Simulation summary

Compound	Case	Functional	Remark	Surface reaction energy ΔE, each adsorbate in its own cell [eV]
reaction H2* → 2 H* on Ru(0001) precovered with 1.9 PhEt per nm²	1.59 nm² cell, PhEt: ethylbenzene	optB88-vdW//rev-vdW-DF2	not checked against measurements; an adsorbed state may be short-lived	-0.73